{"compound": "amorphous InGaZnO_x (In/Ga/Zn molar ratio 1/4/1)", "system": "Ga atom (bonded to 4 O; 3.36 Å from the defect) at an O vacancy (charge +2; the missing O was bonded to 3 Ga; nearest metals Ga at 1.7 Å, Ga at 2.3 Å, Ga at 2.3 Å, Ga at 3.4 Å and Ga at 3.6 Å)", "method": "r2SCAN", "remark": "such values missed their lab check; a learned potential made the glass", "⁷¹Ga QCC (C_Q) [MHz]": -13.9, "quadrupolar asymmetry parameter ηQ": 0.28}
{"compound": "amorphous InGaZnO_x (In/Ga/Zn molar ratio 1/3/6)", "system": "hydroxyl's O at interstitial H (charge +1)", "method": "LAK with a full core hole on r2SCAN geometries", "remark": "such values missed their lab check; a learned potential made the glass; some sites aren't minima in HSE06; some sites include a lasting rearrangement of the glass", "photon energy at which the O K-edge absorption cross-section rises to 0.25 Mb (mean of 31 sites, 1 eV broadening, calibrated on the experimental ZnO peak) [eV]": 533.62, "min E_onset of the O K edge (31 sites, σ_abs = 0.25 Mb, broadening 1 eV, aligned to exp. ZnO peak) [eV]": 532.77, "max E_onset of the O K edge (31 sites, σ_abs = 0.25 Mb, broadening 1 eV, aligned to exp. ZnO peak) [eV]": 534.23, "site-to-site variation in the oxygen K-edge onset (1σ, 31 sites) [eV]": 0.36, "mean E_onset at the O K edge (7 sites bonded to 1 Ga + 1 Zn, threshold 0.25 Mb, broadening 1 eV, calibrated to expt. ZnO peak) [eV]": 533.53, "mean E_onset at the O K edge (3 sites bonded to 1 Ga + 2 Zn, threshold 0.25 Mb, broadening 1 eV, calibrated to expt. ZnO peak) [eV]": 533.90}